DFT results

When Ga2PAs (space group Cm) is calculated with revPBE (remark: doubtful: it includes the strain energy of another functional's geometry), the E_form is -0.3 eV atom⁻¹.